compound & system & functional & Δz of H from the topmost clean-surface atoms (positive outward) [Å] & H–Ir nearest-neighbour distance [Å] & d(H–H) to the nearest other atom of the adlayer [Å] & net charge on hydrogen (Bader partitioning) [e] \\
\hline
interstitial H atom just below the stepped (211) surface of iridium & the most weakly bound atom of an adsorbed layer of 15.1 H atoms/nm² (11 per cell), with the others left on the surface, most stable site up to 2.15 Å deep & rev-vdW-DF2 & -1.76 & 1.78 & 2.82 & -0.04 \\